hydroxylated monoclinic HfO2(-111), with 2.3 terminal OH and 2.3 bridging OH per nm², then modified (OH replaced by F: 3.1 per nm²), recoil ejection of F from the surface, kick along the outward normal to the F atom, which has 2 F-Hf bonds to the surface and lies 1.11 Å below the highest atom, 1.31 nm² cell at 0 K / HSE06 on r2SCAN geometries (remark: not checked against measurements) / single-point removal energy of neutral F with no geometry optimization: 7.18 eV
clean Si(100)-p(2×2) (buckled dimers) + 3.4 HBr/nm², recoil ejection of H from the surface, H bonded to 1 surface Si atom and 0.62 Å lower than the highest atom, initial velocity along the outward normal, 1.18 nm² supercell, T = 0 K / RPBE on r2SCAN geometries (remark: the same calculation in r2SCAN missed its lab check on differences between elements' cohesive energies) / single-point removal energy of neutral H with no geometry optimization: 3.35 eV